{"formula": "gas-phase dissociative electron attachment e⁻ + SiEt2Cl → SiEtCl⁻ + C2H5", "xc": "ωB97M-V//ωB97X-D3(BJ)", "remark": "not checked against measurements", "reaction threshold energy from thermochemistry at 0 K [eV]": 1.32}
{"formula": "gas-phase ion-pair formation e⁻ + Sc(vinyl)Cl2 → Sc(vinyl)Cl⁺ + Cl⁻ + e⁻", "xc": "B2GP-PLYP-D3(BJ)//ωB97X-D3(BJ)", "remark": "not checked against measurements", "reaction threshold energy from thermochemistry at 0 K [eV]": 8.13}
{"formula": "the gas-phase dissociative ionization e⁻ + InHBr2 → InHBr + Br⁺ + 2 e⁻", "xc": "B2GP-PLYP-D3(BJ)//ωB97X-D3(BJ)", "remark": "not checked against measurements", "reaction threshold energy from thermochemistry at 0 K [eV]": 15.05}
{"formula": "gas-phase dissociative electron attachment e⁻ + MeNHNH2 → NHMe + NH2⁻", "case": "parent molecule: methylhydrazine", "xc": "B2GP-PLYP-D3(BJ)//ωB97X-D3(BJ)", "remark": "not checked against measurements", "reaction threshold energy from thermochemistry at 0 K [eV]": 1.94}
{"formula": "gas-phase dissociative ionization e⁻ + AlMeBr2 → AlMeBr + Br⁺ + 2 e⁻", "xc": "r2SCAN-D4//ωB97X-D3(BJ)", "remark": "not checked against measurements", "reaction threshold energy from thermochemistry at 0 K [eV]": 16.13}
{"formula": "the gas-phase dissociative ionization e⁻ + GaCl2(NEt2) → GaCl(NEt2)⁺ + Cl + 2 e⁻", "xc": "B2GP-PLYP-D3(BJ)//ωB97X-D3(BJ)", "remark": "not checked against measurements", "reaction threshold energy from thermochemistry at 0 K [eV]": 11.02}
{"formula": "dissociative attachment (e + Al(CF3) → CF3⁻ + Al, gas phase)", "xc": "CCSD(T)//ωB97X-D3(BJ)", "remark": "not checked against measurements", "reaction threshold energy from thermochemistry at 0 K [eV]": 1.33}
{"formula": "C2H4-loss channel in gas-phase electron ionization of SnH2(C2H4) yielding 2 electrons and SnH2⁺ as loosely associated fragments", "xc": "PBE0-D3(BJ)//ωB97X-D3(BJ)", "remark": "not checked against measurements", "reaction threshold energy from thermochemistry at 0 K [eV]": 8.39}
{"formula": "the gas-phase dissociative electron attachment e⁻ + CH2OMe → OCH3⁻ + CH2", "case": "parent molecule: methoxymethyl radical", "xc": "r2SCAN-D4//ωB97X-D3(BJ)", "remark": "not checked against measurements", "reaction threshold energy from thermochemistry at 0 K [eV]": 2.51}
{"formula": "gas-phase ion-pair formation e⁻ + Co(CO)2(NO)(NCMe) → Co(CO)2(NO)⁻ + MeCN⁺ + e⁻", "case": "NCMe: acetonitrile", "xc": "r2SCAN-D4//ωB97X-D3(BJ)", "remark": "not checked against measurements", "reaction threshold energy from thermochemistry at 0 K [eV]": 10.80}
{"formula": "ZrCl3(NH3)⁻ + Cl dissociation channel of electron attachment to an isolated ZrCl4(NH3) molecule", "xc": "B2GP-PLYP-D3(BJ)//ωB97X-D3(BJ)", "remark": "not checked against measurements", "reaction threshold energy from thermochemistry at 0 K [eV]": 3.92}
{"formula": "gas-phase dissociative ionization e⁻ + HfF4(NHMe2) → HfF3(NHMe2)⁺ + F + 2 e⁻", "xc": "PBE0-D3(BJ)//ωB97X-D3(BJ)", "remark": "not checked against measurements", "reaction threshold energy from thermochemistry at 0 K [eV]": 12.33}
{"formula": "reaction HfF(NH2)(g) + e⁻ → HfF⁺(g) + NH2(g) + 2e⁻", "xc": "PBE0-D3(BJ)//ωB97X-D3(BJ)", "remark": "not checked against measurements; the spin-orbit correction may lower a closed shell slightly too much", "reaction threshold energy from thermochemistry at 0 K [eV]": 11.44}
{"formula": "the gas-phase ion-pair formation e⁻ + GeH2(py) → GeH2⁻ + pyridine⁺ + e⁻", "case": "py: pyridine", "xc": "PBE0-D3(BJ)//ωB97X-D3(BJ)", "remark": "not checked against measurements", "reaction threshold energy from thermochemistry at 0 K [eV]": 8.90}
{"formula": "gas-phase DEA channel InH2(PH3) + e⁻ → InH2⁻ + PH3", "xc": "ωB97M-V//ωB97X-D3(BJ)", "remark": "not checked against measurements", "reaction threshold energy from thermochemistry at 0 K [eV]": -1.06}
{"formula": "process GeF(OH)2(g) + e⁻ → Ge(OH)2(g) + F⁺(g) + 2e⁻", "xc": "ωB97M-V//ωB97X-D3(BJ)", "remark": "not checked against measurements", "reaction threshold energy from thermochemistry at 0 K [eV]": 20.47}